Simulation summary

Calculations on WSnY4S2 (P2/m) with DFT (r2SCAN) yield a calculated electronic band gap of 0.00 eV.
With rev-vdW-DF2, we obtain for Sn3TiS4Se4 (Pm) (-3% uniaxial strain along [010]) a calculated electronic band gap of 0.00 eV.
With SevenNet-0 (machine-learned potential), we obtain for CTi2 (P-3m1) a compression modulus of 123 GPa.
With DFT (PBEsol), we obtain for MoTiAs2 (Pmc21) (+2% uniaxial strain along [001]) an average volume per atom of 16.3 Å3/atom.
With MGGAC, we obtain for Ni9Co2As (P4/mmm) a magnetization M of 0.80 μ_B/atom.
With vdW-DF-cx, we obtain for plutonium (Pu) (P21/m) (remark: doubtful) a magnetization M of 0.14 μ_B/atom.
Calculations on Cu9Mn2Sb (P4/mmm) (at 3 GPa) with DFT (PBEsol) yield a D(E) averaged from about 0.4 eV below to about 0.4 eV above E_F of 0.537 states/eV per atom, a spin polarization near the Fermi level of -45.25 % and a maximum site-projected spin moment of 3.611 Bohr magnetons.
Calculations on CoAl2 (I4/mmm) with DFT (PBEsol) yield an average volume per atom of 12.5 Å3/atom.
With PET-MAD-S 1.6 (machine-learned potential), we obtain for Sn4Si2TeSe (P-6m2) (remark: without LO-TO splitting) a highest optical phonon frequency at Γ of 227 cm⁻¹.
Calculations on Ti6Al2O (Fm-3m) with SevenNet-0 (machine-learned potential) yield a polycrystalline P-wave velocity of 6.738 km s⁻¹, a transverse elastic wave velocity in the polycrystal of 2.754 km s⁻¹ and a Debye characteristic temperature from elastic data of 376.1 K.
Calculations on Sn3ZrS5Te3 (P3m1) with HSE06+D3(BJ) yield a calculated electronic band gap of 0.00 eV.
Calculations on fcc argon (Fm-3m) with DFT-LDA yield an average volume per atom of 30.0 Å3/atom.